Calculated properties

alpha-PtO₂ [P3̄m1, no. 164], 2D sheet, 1L nanosheet / LDA (VWN) (remark: doubtful) / hole mass (harmonic mean over directions): 2.783 m_e
rhombohedral SnPS₃ [R3̄, no. 148] / r²SCAN+rVV10 (remark: doubtful: differences from other cells or methods may come from unequal k-meshes, smearings or other settings) / hole mass (harmonic mean over directions): 0.681 m_e
2H-SnS₂ [P3̄m1, no. 164], 2D sheet, 1L nanosheet / DFT (LDA) / hole mass (harmonic mean over directions): 0.422 m_e
monoclinic TiBr₂Cl₂ [C2, no. 5] / PBE+D3(BJ) (remark: doubtful) / hole mass (harmonic mean over directions): 1.765 m_e
hexagonal ordered In₀.₅Ga₀.₅Se [P6₃mc, no. 186] / optB88-vdW / hole mass (harmonic mean over directions): 0.113 m_e
rhombohedral ScSbSe₂Te [R3m, no. 160], 2D sheet, 1L nanosheet / DFT (r2SCAN) / hole mass (harmonic mean over directions): 0.288 m_e
monoclinic ordered In₀.₄Ga₀.₂Al₀.₄As₀.₂Sb₀.₈ [C2, no. 5] / DFT (r2SCAN) / hole mass (harmonic mean over directions): 0.113 m_e / energy of mixing from Ga3Al2AsSb4 and In3Al2AsSb4 in the Imm2 structure: 4.713 meV/atom
tetragonal ordered GaSb₀.₅As₀.₂₅P₀.₂₅ [P4̄2m, no. 111] / LAK / hole mass (harmonic mean over directions): 0.085 m_e / energy of mixing from Ga4As3P and Ga4Sb3P in the P-43m structure: 22.52 meV/atom
YInAl4N6 [Cm] / DFT-PBEsol / hole mass (harmonic mean over directions): 1.333 m_e
monoclinic NaBiZrTiO₆ [Cm, no. 8] / DFT-PBEsol (remark: doubtful) / hole mass (harmonic mean over directions): 1.700 m_e
GaInO3 [R3c] / revPBE / hole mass (harmonic mean over directions): 1.568 m_e
orthorhombic ordered MoSe₀.₅Te₁.₅ [Pmm2, no. 25] / rev-vdW-DF2 / hole mass (harmonic mean over directions): 1.513 m_e
triclinic SnPbSi₃Ge₅ [P1, no. 1] / DFT (r2SCAN) / hole mass (harmonic mean over directions): 0.088 m_e / energy of mixing from Sn2Si3Ge5 and Pb2Si3Ge5 in the C2 structure: 0.846 meV/atom
monoclinic BiSbTe₃ [P2/m, no. 10], 2D sheet, 2 monolayers / PBE+D3(BJ) / hole mass (harmonic mean over directions): 0.196 m_e
trigonal Mg₄H₂O₅ [P3̄m1, no. 164], 2D sheet, 1L nanosheet / revPBE+D3(BJ) / hole mass (harmonic mean over directions): 0.782 m_e
BaSr4Ta2Nb2O15 [P3m1] / vdW-DF / hole mass (harmonic mean over directions): 1.473 m_e
Mg3ZnSi4N8 [P1] / DFT (r2SCAN) / hole mass (harmonic mean over directions): 1.223 m_e
CsRbNa2Be2F8 [P3] / PBEsol+D3(BJ) (remark: doubtful) / hole mass (harmonic mean over directions): 6.682 m_e
tetragonal γ-LiAlO₂ / DFT-PBE / hole mass (harmonic mean over directions): 2.574 m_e
monoclinic ordered SnS₁.₅Se₀.₅ [Cm, no. 8], 2D sheet, 2 monolayers / PBEsol+D3(BJ) / hole mass (harmonic mean over directions): 0.435 m_e
monoclinic In₆P₅As [Cm, no. 8] / DFT-PBEsol / hole mass (harmonic mean over directions): 0.088 m_e / shear modulus (Hill average): 31.77 GPa / Young's modulus (Hill average): 82.16 GPa
rhombohedral BiSbSe₂Te [R3m, no. 160] / SCAN / hole mass (harmonic mean over directions): 0.111 m_e
tetragonal Cs₄SnPbCl₁₂ [P4/mmm, no. 123] / DFT-PBEsol (remark: doubtful) / hole mass (harmonic mean over directions): 1.691 m_e
monoclinic ordered SnS₀.₅Se₁.₅ [P2₁/m, no. 11], 2D sheet, 3 monolayers / r²SCAN+D3(BJ) / hole mass (harmonic mean over directions): 0.393 m_e